Calculated properties

VCu2Au in P4/nmm by DFT (r2SCAN) (remark: the magnetic order is undecided) => maximum local moment m_max 0.81 μ_B, volume magnetization μ_0M 0.00 T, abs(P(E_F)) 0.00 %, energy gain of the FM state over the most stable alternative spin configuration -4 meV per magnetic atom